DFT-r2SCAN predicts that LaAg5In2 (space group P21/m) has a ρ_calc of 8.89 g/cc, a signed distance to the hull of all other phases (positive above) of 18 meV per atom, an E_coh per atom of 3.13 eV/atom and a total DOS at the Fermi energy of 0.42 per eV per atom. r2SCAN+rVV10 gives Mg3BiAs2P (space group P3m1, No. 156) a ρ_calc of 4.38 g/cc, a signed distance to the hull of all other phases (positive above) of 181 meV per atom, an E_coh per atom of 2.93 eV/atom and a total DOS at the Fermi energy of 0.10 per eV per atom. DFT-r2SCAN gives V2SiSe5 (space group P21/m, No. 11) a ρ_calc of 4.85 g/cc, a signed distance to the hull of all other phases (positive above) of 11 meV per atom and an E_coh per atom of 4.14 eV/atom. r2SCAN+rVV10 predicts that the gold ruthenium selenide Au2RuSe3 (space group Pm, No. 6) has a ρ_calc of 9.76 g/cc, a signed distance to the hull of all other phases (positive above) of 68 meV per atom, an E_coh per atom of 3.97 eV/atom and a total DOS at the Fermi energy of 0.13 per eV per atom. DFT-r2SCAN predicts that SrIn2Ge6As2 (space group P-3m1, No. 164) has a ρ_calc of 5.38 g/cc, an E_coh per atom of 3.57 eV/atom and a total DOS at the Fermi energy of 0.007 per eV per atom. r2SCAN+rVV10 gives the scandium tungsten arsenide ScWAs3 (space group Pbcm, No. 57) a ρ_calc of 8.26 g/cc, a signed distance to the hull of all other phases (positive above) of 178 meV per atom, an E_coh per atom of 4.88 eV/atom and a total DOS at the Fermi energy of 0.35 per eV per atom. rev-vdW-DF2 gives the potassium tin selenide K2Sn2Se3 (space group P213, No. 198) a ρ_calc of 4.24 g/cc and a signed distance to the hull of all other phases (positive above) of -19 meV per atom. DFT-r2SCAN predicts that A15 Ta3Sn has a ρ_calc of 14.82 g/cc, a signed distance to the hull of all other phases (positive above) of 0 meV per atom, an E_coh per atom of 6.87 eV/atom and a total DOS at the Fermi energy of 1.21 per eV per atom. r2SCAN+U gives the magnesium nickel ruthenium oxide Mg4Ni2RuO8 (space group Pmmn, No. 59) a ρ_calc of 4.92 g/cc and a signed distance to the hull of all other phases (positive above) of 56 meV per atom. r2SCAN+U predicts that the sodium gallium chromium oxide NaGaCr2O4 (space group P21/m, No. 11) has a ρ_calc of 4.60 g/cc and a signed distance to the hull of all other phases (positive above) of 190 meV per atom. DFT-r2SCAN gives Sc3Pt3SiP2 (space group P-62m, No. 189) a ρ_calc of 9.46 g/cc, a signed distance to the hull of all other phases (positive above) of 37 meV per atom, an E_coh per atom of 5.85 eV/atom and a total DOS at the Fermi energy of 0.41 per eV per atom. DFT-r2SCAN gives the titanium molybdenum boride TiMo3B8 (space group P21/m, No. 11) a ρ_calc of 6.60 g/cc, a signed distance to the hull of all other phases (positive above) of 29 meV per atom, an E_coh per atom of 6.51 eV/atom and a total DOS at the Fermi energy of 0.32 per eV per atom. r2SCAN+U predicts that the sodium iron osmium oxide Na4Fe3OsO12 (space group P-1, No. 2) has a ρ_calc of 5.04 g/cc, a signed distance to the hull of all other phases (positive above) of 95 meV per atom and a total DOS at the Fermi energy of 0.13 per eV per atom. r2SCAN+rVV10 predicts that Pt3Al2Se6 (space group Pnnm) (no spin) has a ρ_calc of 7.62 g/cc and an E_coh per atom of 4.51 eV/atom. DFT-r2SCAN predicts that Lu12VMo4ReFe18 (space group P-3m1, No. 164) has a ρ_calc of 10.46 g/cc, an E_coh per atom of 4.77 eV/atom and a total DOS at the Fermi energy of 0.728 per eV per atom. DFT-r2SCAN predicts that the technetium nickel silicide TcNiSi2 (space group P4/nmm, No. 129) has a ρ_calc of 7.34 g/cc, a signed distance to the hull of all other phases (positive above) of 78 meV per atom, an E_coh per atom of 5.54 eV/atom and a total DOS at the Fermi energy of 0.27 per eV per atom. DFT-r2SCAN gives the niobium vanadium telluride Nb3V2Te4 (space group C2/m, No. 12) a ρ_calc of 7.03 g/cc, a signed distance to the hull of all other phases (positive above) of 52 meV per atom and an E_coh per atom of 4.66 eV/atom. r2SCAN+U+rVV10 predicts that the copper manganese vanadium iodide CuMnVI6 (space group P-1, No. 2) has a ρ_calc of 5.05 g/cc. r2SCAN+U gives the hafnium titanium oxide Hf2TiO5 (space group Pbca, No. 61) a ρ_calc of 8.39 g/cc and a signed distance to the hull of all other phases (positive above) of 62 meV per atom. r2SCAN+rVV10 gives the vanadium palladium antimonide VPdSb2 (space group P-3m1, No. 164) a ρ_calc of 8.07 g/cc, a signed distance to the hull of all other phases (positive above) of 80 meV per atom, an E_coh per atom of 4.02 eV/atom and a total DOS at the Fermi energy of 0.65 per eV per atom. DFT-r2SCAN predicts that CaCl2-type platinic oxide (no spin) has a ρ_calc of 11.73 g/cc and an E_coh per atom of 4.41 eV/atom. When PtO2 (phase not stated) is measured, the density is 10200 kg/m³ (298 K). r2SCAN+rVV10 predicts that the silver platinum selenide Ag4PtSe3 (space group P-3, No. 147) has a ρ_calc of 9.03 g/cc, a signed distance to the hull of all other phases (positive above) of 39 meV per atom, an E_coh per atom of 3.54 eV/atom and a total DOS at the Fermi energy of 0.13 per eV per atom. DFT-r2SCAN predicts that the strontium copper carbide SrCuC (space group P21/c, No. 14) has a ρ_calc of 4.51 g/cc, a signed distance to the hull of all other phases (positive above) of 8 meV per atom, an E_coh per atom of 4.55 eV/atom and a total DOS at the Fermi energy of 0.18 per eV per atom. r2SCAN+rVV10 predicts that RhSiSb (space group C2/m, No. 12) has a ρ_calc of 7.35 g/cc, a signed distance to the hull of all other phases (positive above) of 113 meV per atom, an E_coh per atom of 4.94 eV/atom and a total DOS at the Fermi energy of 0.38 per eV per atom.